- CaMg2Tl4Al2 (space group C2/m): MACE-MPA-0 (machine-learned potential) (remark: doubtful: the cell and its end members may not have kept one structure) ΔE_mix vs. C2/m Ca3Tl4Al2 and C2/m Mg3Tl4Al2 8.902 meV per atom